Simulation summary

| crystal | symmetry | method | result | expt. |
|---|---|---|---|---|
| Y-Fe-Ga compound Y2Fe15Ga2 | R-3m | r²SCAN | density ρ 7.20 g cm⁻³; decomposition energy ΔEd (compound minus competing phases) 140 meV per atom; crystal binding energy relative to isolated atoms 4.44 eV atom⁻¹; density of states at the Fermi energy 0.59 per eV per atom | - |
| rubidium tantalate | R3m | r²SCAN | density ρ 7.87 g cm⁻³; decomposition energy ΔEd (compound minus competing phases) 21 meV per atom; crystal binding energy relative to isolated atoms 6.28 eV atom⁻¹ | - |
| RbCuTeS3 | P21/c | r2SCAN+rVV10 | density ρ 4.13 g cm⁻³; decomposition energy ΔEd (compound minus competing phases) 7 meV per atom; crystal binding energy relative to isolated atoms 3.32 eV atom⁻¹ | - |
| Li2CuVS4 | I-42m | r²SCAN | density ρ 2.76 g cm⁻³; decomposition energy ΔEd (compound minus competing phases) 57 meV per atom; crystal binding energy relative to isolated atoms 3.97 eV atom⁻¹ | - |
| molybdenum rhenium boride MoRe2B6 | P63/mmc | r²SCAN | density ρ 10.81 g cm⁻³; decomposition energy ΔEd (compound minus competing phases) 15 meV per atom; crystal binding energy relative to isolated atoms 6.87 eV atom⁻¹; density of states at the Fermi energy 0.24 per eV per atom | - |
| ordered Ta2.5Nb0.5Sn | P-4m2 | r²SCAN | density ρ 13.81 g cm⁻³; decomposition energy ΔEd (compound minus competing phases) 4 meV per atom; crystal binding energy relative to isolated atoms 6.70 eV atom⁻¹; density of states at the Fermi energy 1.16 per eV per atom | - |
| sodium silver cobalt oxide NaAgCo2O4 | P-3m1 | r2SCAN+U | density ρ 6.42 g cm⁻³; decomposition energy ΔEd (compound minus competing phases) 0 meV per atom | - |
| Tl4TiSnO6 | Pmn21 | r2SCAN+U | density ρ 7.25 g cm⁻³ | - |
| cobalt monoboride | Pnma | r²SCAN | density ρ 7.67 g cm⁻³; decomposition energy ΔEd (compound minus competing phases) -128 meV per atom; crystal binding energy relative to isolated atoms 5.75 eV atom⁻¹; density of states at the Fermi energy 0.11 per eV per atom | density 7.29 g/cm³ |
| strontium manganese germanide Sr8MnGe | P63/mmc | r²SCAN | density ρ 2.83 g cm⁻³; crystal binding energy relative to isolated atoms 2.30 eV atom⁻¹; density of states at the Fermi energy 0.57 per eV per atom | - |
| strontium tungsten molybdenum oxide SrWMoO7 | P21/c | r²SCAN | density ρ 5.05 g cm⁻³; decomposition energy ΔEd (compound minus competing phases) 52 meV per atom; crystal binding energy relative to isolated atoms 6.06 eV atom⁻¹ | - |
| Mg4Ni6Ge2AsO16 | R3m | r²SCAN | density ρ 5.33 g cm⁻³; decomposition energy ΔEd (compound minus competing phases) 59 meV per atom; crystal binding energy relative to isolated atoms 4.95 eV atom⁻¹; density of states at the Fermi energy 0.31 per eV per atom | - |
| Ba3MgGeN4 | Pnna | r²SCAN | density ρ 5.63 g cm⁻³; decomposition energy ΔEd (compound minus competing phases) -25 meV per atom; crystal binding energy relative to isolated atoms 4.20 eV atom⁻¹ | - |
| RbBa2SiO4F | I4/mcm | r²SCAN | density ρ 5.13 g cm⁻³; crystal binding energy relative to isolated atoms 5.54 eV atom⁻¹ | - |
| Ag5Mn4Ga5CrTe15 | Cm | r²SCAN | density ρ 5.50 g cm⁻³; decomposition energy ΔEd (compound minus competing phases) 50 meV per atom; crystal binding energy relative to isolated atoms 3.00 eV atom⁻¹; density of states at the Fermi energy 0.03 per eV per atom | - |
| thulium copper telluride TmCuTe2 | P3m1 | r2SCAN+rVV10 | density ρ 7.48 g cm⁻³; decomposition energy ΔEd (compound minus competing phases) 32 meV per atom | - |
| K3Na2AlGe2S8 | P1 | r²SCAN | density ρ 2.20 g cm⁻³; decomposition energy ΔEd (compound minus competing phases) 53 meV per atom; crystal binding energy relative to isolated atoms 3.60 eV atom⁻¹ | - |
| CaLaTiWO6 | Pc | r2SCAN+U | density ρ 6.83 g cm⁻³; decomposition energy ΔEd (compound minus competing phases) 83 meV per atom | - |
| Si3P4 | C2/m | r²SCAN | density ρ 2.11 g cm⁻³; decomposition energy ΔEd (compound minus competing phases) 55 meV per atom; crystal binding energy relative to isolated atoms 4.05 eV atom⁻¹ | - |
| beryllium platinum sulfide BePtS2 | P42/mmc | PBEsol | density ρ 6.86 g cm⁻³; decomposition energy ΔEd (compound minus competing phases) 47 meV per atom | - |
| IrSbAs | P21/c | r2SCAN+rVV10 | density ρ 10.92 g cm⁻³; decomposition energy ΔEd (compound minus competing phases) -30 meV per atom; crystal binding energy relative to isolated atoms 5.01 eV atom⁻¹ | density 11.04 g/cm³ (arsenopyrite, 298 K) |
| CoNi3Be5 | I4mm | r²SCAN | density ρ 6.06 g cm⁻³; decomposition energy ΔEd (compound minus competing phases) 12 meV per atom; crystal binding energy relative to isolated atoms 4.57 eV atom⁻¹; density of states at the Fermi energy 0.27 per eV per atom | - |
| silver copper vanadium telluride Ag3Cu3V2Te8 | R3m | r²SCAN | density ρ 5.88 g cm⁻³; decomposition energy ΔEd (compound minus competing phases) 36 meV per atom; crystal binding energy relative to isolated atoms 3.23 eV atom⁻¹ | - |
| Na-Cd-In compound Na5Cd12In12 | I-43m | r²SCAN | density ρ 6.76 g cm⁻³; decomposition energy ΔEd (compound minus competing phases) 22 meV per atom; crystal binding energy relative to isolated atoms 1.73 eV atom⁻¹; density of states at the Fermi energy 0.39 per eV per atom | - |